ωB97M-V//ωB97X-D3(BJ) run on gas-phase dissociative electron attachment e⁻ + GaF3(NHMe2) → GaF2(NHMe2)⁻ (as loosely held pieces) + F (remark: not checked against measurements) finished: thermochemical threshold energy at 0 K = 3.51 eV
PBEsol run on TaRh₂ in Pnma, orthorhombic, relaxed using the r2SCAN functional, b the shortest axis and c the longest finished: product ρλ of resistivity and mean free path (constant mean free path, along a) = 29.8 ×10⁻¹⁶ Ω m², product ρλ of resistivity and mean free path (constant mean free path, along b) = 24.8 ×10⁻¹⁶ Ω m², product ρλ of resistivity and mean free path (constant mean free path, along c) = 18.2 ×10⁻¹⁶ Ω m², product ρλ of resistivity and mean free path (constant mean free path, from the conductivity's mean over directions) = 23.3 ×10⁻¹⁶ Ω m²